{"compound": "the reaction hfac* + HI* → Hhfac* + I* on Rh(111)", "system": "Hhfac: hexafluoroacetylacetone (enol), hfac: hexafluoroacetylacetonate", "method": "harmonic transition-state theory on RPBE//rev-vdW-DF2", "common logarithm of the rate constant of the back reaction in s⁻¹ per site, at 300 °C and unit coverages": -2.2}
{"compound": "glassy TiSi₂O₆", "system": "one H2 molecule, one amorphous cell, at its Ti3Si4O7 ring bottleneck, nearest atom 2.05 Å from the center in the gas-free matrix, minimum penetrant–matrix distance H–O 2.15 Å", "method": "r²SCAN+rVV10", "remark": "not checked against measurements; a learned potential made the glass", "energy barrier for permeation from the gas phase to the highest saddle point on the most favourable path through the glass [eV]": 0.35, "diffusion energy barrier ΔE_diff (top of the easiest pathway through the glass, with the lowest-energy site as zero) [eV]": 0.48, "ΔZPE (permeation barrier) [eV]": 0.11}
{"compound": "decomposition step of surface-bound cyclic C(CHCH)CCHCHCHCH to cyclic C(CHCH)CCCHCHCH plus adsorbed H on Mo(321)", "method": "optB88-vdW//rev-vdW-DF2", "remark": "not checked against measurements", "ΔE_rxn (species adsorbed separately) [eV]": -0.99}
{"compound": "amorphous SiO2 with 4.1 OH per nm²", "system": "O atom (in CH3O3S; bonded to S, and to Si of the surface) of the adsorbed product of the step OH* + MeSO3H → O3SMe* + H2O, coverage 0.69 per nm²", "method": "r²SCAN ΔSCF on r²SCAN+rVV10 geometries", "remark": "its lab check passed, but had no case like this; one small patch, and a learned potential made the glass; the surface is metastable, as it has a lower form; the product may have lower forms", "oxygen 1s ionisation energy referred to the adsorbate-free surface's vacuum level after calibration against a single measured line [eV]": 539.45, "O 1s core-level shift with respect to the substrate line [eV]": 1.24, "O 1s XPS shift due to initial-state effects, measured from the substrate's own peak [eV]": 1.29, "O 1s XPS shift due to final-state effects, measured from the substrate's own peak [eV]": -0.05}
{"compound": "the reaction CH3NCH* → CH3N* + CH* on Co(0001)", "method": "rev-vdW-DF2", "remark": "the barrier may be too low, as DFT didn't follow the whole path", "C-N bond length in the transition state (breaking bond) [angstrom]": 1.93, "absolute value of the transition-state imaginary frequency, frozen slab [cm⁻¹]": 194, "net adsorbate charge at the transition state from Bader analysis [e]": -0.90, "ΔE_ZPE‡ for the forward reaction [eV]": -0.08}
{"compound": "Au₃Cd", "space_group": "Pm3̄m", "method": "r²SCAN", "remark": "not checked against measurements", "(ħω_p)² [eV²]": 76.3}
{"compound": "tetragonal (P4mm) PbTiO₃(001) sandwiched between short-circuited V(001) electrodes", "system": "17 cation-containing layers, TiO₂ facing the electrodes, body-centred cubic V strained into registry with the film, atomically abrupt, monodomain", "method": "PBEsol on r²SCAN+rVV10 geometries", "remark": "the same calculation in r2SCAN+rVV10 missed its lab check; the electrode is strained by up to 7.9%; sensitive to the k-mesh; carriers spilled into the film in r2SCAN+rVV10, so barriers and fields reflect a pinned band edge, not the interface; includes any change in the interface's bonding", "n-type Schottky barrier for P away from the electrode relative to P toward it [eV]": 0.30}
{"compound": "IGZO", "space_group": "P2/m", "system": "v_O–Sn_In, ordered cation sublattice, In site [6 O, avg. 2.19 Å] and O site [1 Ga + 3 In, avg. 2.15 Å], net moment 0 μB (charge +3) and 1 μB (charge +2), charge +2 in a metastable configuration", "method": "HISS", "remark": "one charge is never the lowest (negative U); the pair isn't bound at some charges", "ΔQ (+3/+2) [amu^½ Å]": 7.18, "maximum atomic displacement between charge states +3 and +2 [angstrom]": 0.62}
{"compound": "Si3Ge (P-4m2) with B on 2.08% of the Ge sites (2.5×10²⁰ cm⁻³)", "system": "ordered alloy, periodic array of neutral dopants, at the undoped r2SCAN lattice, no spin-orbit coupling", "method": "LAK on r²SCAN geometries", "remark": "the same calculation in HSE06 missed its lab check", "computed dopant-induced band-gap change ΔEg between host-derived band edges [eV]": -0.002}
{"compound": "monoclinic gallium(III) oxide", "system": "Mn_Ga defect, charge 0, spin 2, on the Ga site with 6 O at a mean 2.00 Å, about C1 symmetry, nucleus: O with 2 Ga at 1.81 to 1.90 Å and 1 Mn at 2.07 Å, 2.07 Å from the atom with the most spin", "method": "DD-PBE0 on HSE06 geometries", "remark": "the sign means little, as η is near 1", "electric quadrupole interaction constant eQV_zz/h of O-17 [MHz]": -4.43}
{"compound": "the gas-phase ion-pair formation e⁻ + PbS → Pb⁺ + S⁻ + e⁻", "method": "CCSD(T)//ωB97X-D3(BJ)", "remark": "not checked against measurements", "minimum energy thermochemically required for the reaction at 0 K [eV]": 8.77}
{"compound": "carbon", "space_group": "Fd3̄m", "system": "Al_C defect, M_tot = 2 μ_B at q = +1, M_tot = 1 μ_B at q = 0", "method": "r²SCAN", "remark": "less sure for a partly filled level; one charge would lose its carrier to a band; this method missed its lab check", "charge-state transition level (+1/0) referenced to the VBM [eV]": -0.08, "charge-state transition level (+1/0) under the CBM [eV]": 4.44}
{"compound": "gaseous MgCl(NEt2)", "system": "name: chloro(diethylamido)magnesium", "method": "ωB97M-V//ωB97X-D3(BJ)", "energy change of the cation on relaxation from the neutral geometry [eV]": -0.23}
{"compound": "cleavage of the TaBr₄–Cl bond in gas-phase TaClBr₄", "method": "ωB97M-V//ωB97X-D3(BJ)", "remark": "not checked against measurements", "D_0 [eV]": 3.40}
{"compound": "transfer of one oxygen atom from adsorbed IrO(acac) to the Ir(111) surface to leave adsorbed Ir(acac)", "system": "acac: acetylacetonate", "method": "rev-vdW-DF2", "remark": "this method missed its lab check", "transition-state energy relative to the adsorbed reactant [eV]": 0.59}
{"compound": "clean amorphous Al₂O₃", "system": "reaction Hf(NMe2)4 → Hf(NMe2)3* + NMe2* (Hf(NMe2)4 = tetrakis(dimethylamido)hafnium) at a full inhibitor layer of (dimethylamino)trimethylsilane (bound by SiMe3(NMe2) → SiC4H12N* + CH3*; 0.9 per nm²), surface cell area 1.11 nm²", "method": "ωB97M-V//r²SCAN+rVV10", "remark": "not checked against measurements; an unconfirmed saddle; one patch of a glass that a learned potential made", "apparent activation energy relative to the separated reactants [eV]": -0.02, "activation barrier relative to the adsorbed state [eV]": 1.22}
{"compound": "gas-phase reaction WO(OMe)4 → WO(OMe)3 + OMe", "method": "a collision-limit estimate on PBE0-D3(BJ)", "remark": "not checked against measurements", "log10 of the upper limit to the high-pressure-limit rate constant (s⁻¹) at 200 °C": -18.9, "log10 of the upper limit to the high-pressure-limit rate constant (s⁻¹) at 300 °C": -12.3, "log10 of the upper limit to the high-pressure-limit rate constant (s⁻¹) at 400 °C": -7.6}
{"compound": "freestanding anatase (I41/amd) TiO₂ (001) slab with 8 cation layers", "system": "clean slab", "method": "HSE06 on r²SCAN+rVV10 geometries", "remark": "not checked against measurements", "specific surface energy (mean of both faces) [J/m2]": 1.09, "abs. face-to-face vacuum-level offset [eV]": 0.00}
{"compound": "Ru⁺ production from gas-phase RuI⁺ by loss of atomic iodine", "method": "ωB97M-V//ωB97X-D3(BJ)", "remark": "not checked against measurements; includes a large, rough spin-orbit shift; an atom's spin-orbit lowering may be too small", "energy change on dissociation at 0 K [eV]": 1.61}
{"compound": "Ni/Si-terminated NiSi(111): SiH₂OC(CH₃)(CHC(CH₃)(O))* -> SiHOC(CH₃)(CHC(CH₃)(O))* + H*", "method": "r²SCAN+rVV10//rev-vdW-DF2", "remark": "the same calculation in rev-vdW-DF2 missed its lab check; the barrier may be too low, as DFT didn't follow the whole path", "transition-state energy relative to the adsorbed reactant [eV]": 0.53}
{"compound": "Zr₉Pt₁₁", "space_group": "I4/m", "system": "cell and coordinates from the r²SCAN meta-GGA", "method": "LAK + Boltzmann transport with a constant mean free path", "remark": "not checked against measurements", "transverse orbital magnetoresistance Δρ/ρ at Bλ = 100 T nm (averaged over three axes) [%]": 4.2, "transverse orbital magnetoresistance Δρ/ρ at Bλ = 1000 T nm (averaged over three axes) [%]": 93, "orbital contribution to the longitudinal magnetoresistance at Bλ = 100 T nm, averaged over x, y and z [%]": 1.9, "orbital contribution to the longitudinal magnetoresistance at Bλ = 1000 T nm, averaged over x, y and z [%]": 29}
{"compound": "perovskite-phase SrSnO₃", "system": "(001)-oriented film under +2% biaxial strain, Pnma phase, pseudocubic axes with a ≤ b", "method": "GGA-PBEsol", "remark": "the same calculation in PBEsol on the r2SCAN+rVV10 structure missed its lab check", "high-frequency dielectric constant along a": 4.65, "ion-clamped dielectric constant along b": 4.65, "ε∞ (E ∥ c)": 4.55}
{"compound": "a shorted capacitor of polar (Pca21) Hf0.5Zr0.5O2 (001) between Pt(111) electrodes", "system": "8 cation planes thick, ordered alloy, fcc Pt strained to fit the film, abrupt single-domain model, polarization counted from cubic fluorite", "method": "r²SCAN+rVV10", "remark": "not checked against measurements", "average out-of-plane polar displacement of cations relative to anions in the bulk [angstrom]": 0.29}
{"compound": "Ge dangling bond (backed by two Ge and one O) with P in place of the Ge near the interface of HfO2 on Ge(001)", "system": "bottom interface Ge(001)/HfO₂, no. 2, 0.3 Å on the Ge side", "method": "r²SCAN", "remark": "one site in one model; not checked against measurements", "passivation reaction energy (negative if exothermic) exchanging atoms with black P and Ge (Fermi level at mid-gap of Ge) [eV]": 0.04}
{"compound": "adsorption structure of HfCl₄ on bare, non-hydroxylated β-Mo₂N(001)", "system": "adsorbed without dissociation, 0.69/nm²", "method": "r²SCAN+rVV10", "remark": "the surface is metastable, as it has a lower form", "shortest Hf-Mo bond length between adsorbate and surface [angstrom]": 2.90, "shortest Cl-Mo bond length between adsorbate and surface [angstrom]": 2.54, "largest Hf-Cl bond length change, adsorbed minus free molecule [angstrom]": 0.188}
{"compound": "gaseous BH2OC(CF3)(CHC(CF3)(O))", "system": "p = 10 Pa, p(N₂) = 100 Pa", "method": "unimolecular rate theory on ωB97M(2)//PBE0-D3(BJ)", "remark": "the same calculation in ωB97M-V missed its lab check on main-group rates; faster routes may be missing", "log10(k_max / s⁻¹) for total one-step unimolecular decomposition at 100 °C, with k_max an upper bound": -10.7, "log10(k_max / s⁻¹) for total one-step unimolecular decomposition at 200 °C, with k_max an upper bound": -5.1, "log10(k_max / s⁻¹) for total one-step unimolecular decomposition at 300 °C, with k_max an upper bound": -1.3, "log10(k_max / s⁻¹) for total one-step unimolecular decomposition at 400 °C, with k_max an upper bound": 1.3, "lower bound on decomposition temperature T_dec, defined by a total one-step unimolecular rate of 0.01 s⁻¹ [°C]": 280}
{"compound": "gas-phase dissociative electron attachment e⁻ + WCp2H → WCpH + Cp⁻", "method": "B2GP-PLYP-D3(BJ)//ωB97X-D3(BJ)", "remark": "not checked against measurements", "minimum energy thermochemically required for the reaction at 0 K [eV]": 3.80}
{"compound": "one argon atom on free-standing single-layer hexagonal BN containing a single boron vacancy", "system": "at the vdW adsorption minimum", "method": "HSE06-D3(BJ) on r²SCAN+rVV10 geometries", "total magnetic moment μ_tot (spin contribution) [Bohr magnetons]": 1, "size of the largest atomic moment that opposes the main one (in its PAW sphere) [μB]": 0.58, "size of the largest atomic moment (in its PAW sphere) [μB]": 0.62, "computed zone-center energy gap in a periodic sheet of 71 atoms [eV]": 2.20}
{"compound": "4H-silicon carbide", "system": "Cu_Si defect, hexagonal Si site, spin moment 1 μB in charge state -2 and 0 μB in charge state -3", "method": "r²SCAN", "remark": "such energies were too low in their lab check", "vertical photoionisation energy for electron release from charge state -3 [eV]": 0.48, "vertical emission energy for radiative hole capture at charge state -3 [eV]": 2.13, "vertical hole photoionization energy of the defect in charge state -2 [eV]": 2.59}
{"compound": "H-terminated Si(001)-(2×1) under +3.0% in-plane strain", "system": "neutral P atom on Si's site, 2.51 nm² supercell", "method": "RPBE//r²SCAN+rVV10", "remark": "r2SCAN+rVV10 missed its lab check", "E_seg, 9th → 6th layer (negative if favorable) [eV]": -0.03, "segregation energy from the ninth atomic layer to the top atomic layer, with that site's H gone to the gas as ½ H2 (negative if favourable) [eV]": -0.73}
{"compound": "wurtzite BeO", "space_group": "P63mc", "system": "interstitial H, charge -1", "method": "r²SCAN", "remark": "such values missed their lab check, which had only other elements", "Be 1s ΔBE (initial state, defective minus perfect crystal, 3-atom average at 1.4 Å from the defect center) [eV]": -0.55, "Be 1s ΔBE (initial state, defective minus perfect crystal, 3-atom average at 2.3 Å from the defect center) [eV]": -0.50, "Be 1s ΔBE (initial state, defective minus perfect crystal, 4-atom average at 3.2 Å from the defect center) [eV]": -0.73}
{"compound": "the Au adatom on Au-terminated fluorite AuAl2(100)", "system": "ideal cut, lowest-energy termination", "method": "r²SCAN", "remark": "this method missed its lab check on pure metals' adatoms; its lowest form is Al vacancy plus Al adatom plus Au adatom; this ideal face wouldn't be stable in equilibrium", "migration energy [eV]": 1.18, "migration barrier counted from the lowest metastable state on its path [eV]": 1.04}